## rhombohedral In3CdCs3Br8 (R-3m)
r2SCAN+rVV10 results
⟨q_Bader⟩(Cs): 0.84 e
⟨q_Bader⟩(Cd): 1.10 e
⟨q_Bader⟩(In): 0.72 e
⟨q_Bader⟩(Br): -0.72 e

## CaLaPdSi2 (C2/m)
r2SCAN meta-GGA results
⟨q_Bader⟩(Ca): 1.37 e
⟨q_Bader⟩(La): 1.57 e
⟨q_Bader⟩(Pd): -1.10 e
⟨q_Bader⟩(Si): -0.91 e

## monoclinic RuMgCa2O6 (C2/m)
r2SCAN meta-GGA results
⟨q_Bader⟩(Ca): 1.62 e
⟨q_Bader⟩(Mg): 1.76 e
⟨q_Bader⟩(Ru): 2.26 e
⟨q_Bader⟩(O): -1.21 e

## Ag2BeCl4 (I-42m)
r2SCAN+rVV10 results
⟨q_Bader⟩(Ag): 0.63 e
⟨q_Bader⟩(Be): 1.72 e
⟨q_Bader⟩(Cl): -0.74 e

## BaLa2Zn3 (P4/mmm)
r2SCAN meta-GGA results
⟨q_Bader⟩(Ba): 1.04 e
⟨q_Bader⟩(La): 1.13 e
⟨q_Bader⟩(Zn): -1.10 e

## monoclinic PuLaBa2O6 (P21/c)
r2SCAN+U results
⟨q_Bader⟩(Ba): 1.57 e
⟨q_Bader⟩(La): 2.11 e
⟨q_Bader⟩(Pu): 2.57 e
⟨q_Bader⟩(O): -1.30 e

## CaGaAl (Pnma)
r2SCAN meta-GGA results
⟨q_Bader⟩(Ca): 1.32 e
⟨q_Bader⟩(Ga): -1.87 e
⟨q_Bader⟩(Al): 0.55 e

## orthorhombic PtRbCsS2 (Imm2)
r2SCAN+rVV10 results
⟨q_Bader⟩(Cs): 0.76 e
⟨q_Bader⟩(Rb): 0.80 e
⟨q_Bader⟩(Pt): 0.07 e
⟨q_Bader⟩(S): -0.81 e